Computed values

| Crystal | Space group | Functional | Result |
|---|---|---|---|
| Mn1 W1 | No. 65 | PBE | E_form 0.12 eV/atom |
| Al3 Pt1 | No. 12 | PET-OMat-S (machine-learned potential) | volume per atom 15.6 Å^3/atom |